compound; symmetry; case; theory; result
NSc2; P-3m1, no. 164; -; DFT (r2SCAN); volume 16 Å^3/atom
AsLa2O2SbZn2; P4mm, no. 99; +1.6% biaxial strain in the (001) plane; r2SCANh; calculated band gap 0.9 eV
B2W3; P4/mbm, no. 127; -; DFT-PBEsol; "electronic DOS in a window of about ±0.2 eV centered on the Fermi energy 0.403 states/eV per atom; shear modulus (VRH average) 191.0 GPa; Young's modulus E in the Hill approximation 485.0 GPa; elastic tensor component C11 602.2 GPa; elastic tensor component C12 196.6 GPa; elastic tensor component C13 250.9 GPa"
L12 AlPt3; -; -0.8% biaxial strain in the (110) plane; CHGNet 0.3.0 (machine-learned potential); volume 15 Å^3/atom